| Crystal | Symmetry | Case | Method | Result |
|---|---|---|---|---|
| TiRh4Al3 | P4/mmm | - | HSEsol | volume per atom 13.2 Å^3/atom |
| BaPt4Cd | F-43m | +1% biaxial strain in the (001) plane | PET-MAD-S 1.6 (machine-learned potential) | E(ε) − E(0) 1.951 meV per atom; average in-plane normal stress (+ tensile, − compressive) 1.556 GPa |